Computed values

| crystal | symmetry | case | method | remark | result | expt. |
|---|---|---|---|---|---|---|
| ZnSc2SeS3 | Cm | - | SevenNet-0 (machine-learned potential) | - | cell volume per atom 27 Å3/atom | - |
| hexagonal germanium dioxide | - | uniaxial [1-100] strain of +0.8% | DFT (LDA) | - | theoretical smallest direct gap 3.479 eV | unstrained GeO2 (hexagonal, quartz type, P3121): band gap = 6.6 eV |
| trigonal Hf2TiS2Se4 | P3m1, trigonal | -4.5% isotropic strain within the (0001) plane | r²SCAN+D3(BJ) | without LO-TO splitting | ω_max(Γ) 352 1/cm | - |
| rhombohedral PdNi2Sn4 | R-3m, rhombohedral | at a pressure of 12 GPa | DFT (r2SCAN) | - | theoretical E_gap 0.0 eV | - |
| CoIn | Pm-3m | - | HISS | doubtful; without LO-TO splitting | ω_max(Γ) 150 1/cm | - |
| rhombohedral BaPtZnIn | R3m, rhombohedral | uniaxial [0001] strain of -0.75% | DFT (r2SCAN) | - | mean transverse normal strain 0.154 % | - |
| tetragonal GaAlN2 | P-4m2, tetragonal | (001) biaxial strain, ε_∥ = +1.6%, ε_⊥ = 0 | PET-OMat-S (machine-learned potential) | - | strain energy 6.976 meV/atom; average in-plane normal stress (+ tensile, − compressive) 6.041 GPa | - |
| Al5N2AsSb2 | R3m | - | optB88-vdW | doubtful: it includes the strain energy of another functional's geometry | formation energy -0.4 eV per atom | - |
| tetragonal In5GaP6 | P-4m2, tetragonal | - | PET-MAD-S 1.6 (machine-learned potential) | - | elastic stiffness coefficient c44 44.58 GPa; Voigt-Reuss-Hill Poisson ratio ν_VRH 0.286; empirical-model Hv 5.002 GPa; isotropic aggregate V_P 4.882 km s⁻¹; aggregate shear-wave velocity V_S 2.673 km s⁻¹; elastic Debye temperature θ_D 304.4 K | - |
| tetragonal WPt3In2 | P4/mmm, tetragonal | - | DFT (PBEsol) | - | cell volume per atom 17 Å3/atom | - |
| monoclinic Mg2TaN3 | C2/m, monoclinic | - | DFT (r2SCAN) | - | ε_s 58 | - |
| rhombohedral CdZn4SSe4 | R3m, rhombohedral | - | Stillinger-Weber (force field) | - | cell volume per atom 23 Å3/atom | - |